compound  space group  functional  formation energy [eV per atom]
FrBiCl6  R-3  DFT (r2SCAN)  -1.13
ordered Cs$_{0.5}$K$_{0.5}$Br  R-3m, rhombohedral  PET-MAD-S 1.6 (machine-learned potential)  -2.10
ordered SnSe$_{0.8}$Te$_{0.2}$  I4/mmm, tetragonal  hybrid DFT (HSE06)  -0.35
LiMoOsAl  F-43m  hybrid DFT (HSE06)  -0.35